DFT results

With r²SCAN+rVV10, we obtain for MnRuCl6 [C2/m] a mean distance between the chlorine site and the 2 closest atoms of 2.420 Å.